First-principles data

compound & symmetry & theory & result \\
\hline
beta-germanium(IV) nitride & P6$_{3}$/m & DFT-r2SCAN & mean on site force constant (Ge) 478 N/m; mean on site force constant (N) 374 N/m \\
Mg(ClO4)2 & P21/c & DFT-r2SCAN & mean on site force constant (Mg) 139 N/m; mean on site force constant (Cl) 1376 N/m; mean on site force constant (O) 370 N/m \\
Zn3Sb2 & C2/m & r2SCAN+rVV10 & mean on site force constant (Zn) 79 N/m; mean on site force constant (Sb) 126 N/m \\
Ba$_{2}$Cu$_{3}$O$_{6}$Tm & P4/mmm, #123 & DFT-r2SCAN & mean on site force constant (Ba) 94 N/m; mean on site force constant (Tm) 164 N/m; mean on site force constant (Cu) 229 N/m; mean on site force constant (O) 152 N/m \\
Er$_{2}$OS$_{2}$ & P2$_{1}$/c & DFT-r2SCAN & mean on site force constant (Er) 178 N/m; mean on site force constant (O) 182 N/m; mean on site force constant (S) 117 N/m \\
Ba$_{3}$Sr$_{2}$CaTe$_{6}$ & C2/m & r2SCAN+rVV10 & mean on site force constant (Ba) 64 N/m; mean on site force constant (Sr) 63 N/m; mean on site force constant (Ca) 47 N/m; mean on site force constant (Te) 62 N/m \\
Cs2MnO4 & Pnma & r2SCAN+U & mean on site force constant (Cs) 34 N/m; mean on site force constant (Mn) 874 N/m; mean on site force constant (O) 230 N/m \\
RbSmSe$_{2}$ & R$\bar{3}$m & r2SCAN+rVV10 & mean on site force constant (Rb) 36 N/m; mean on site force constant (Sm) 114 N/m; mean on site force constant (Se) 83 N/m \\
La$_{2}$Zr$_{2}$O$_{5}$S$_{2}$ & I4/mmm & DFT-r2SCAN & mean on site force constant (La) 164 N/m; mean on site force constant (Zr) 367 N/m; mean on site force constant (O) 175 N/m; mean on site force constant (S) 108 N/m \\
ZnPtTeO$_{6}$ & P$\bar{3}$1c & DFT-r2SCAN & mean on site force constant (Zn) 85 N/m; mean on site force constant (Pt) 755 N/m; mean on site force constant (Te) 676 N/m; mean on site force constant (O) 251 N/m \\
MnRhAs & P$\bar{6}$2m & DFT-r2SCAN & mean on site force constant (Mn) 73 N/m; mean on site force constant (Rh) 143 N/m; mean on site force constant (As) 177 N/m \\
double perovskite La$_{2}$MgSnO$_{6}$ & - & DFT-r2SCAN & mean on site force constant (La) 185 N/m; mean on site force constant (Mg) 167 N/m; mean on site force constant (Sn) 456 N/m; mean on site force constant (O) 168 N/m \\